Simulation summary

formula & symmetry & system & method & remark & result \\
\hline
Au2InSn & Pmmn & - & HSEsol & - & calculated E$_{g}$ 0.00 eV \\
MgZr$_{6}$Bi$_{2}$ & P-62m & (10-10) face, thickness t = 20.2 Å & r²SCAN+SOC & doubtful: it includes the strain energy of another functional's geometry & surface energy γ 1.40 J m⁻² \\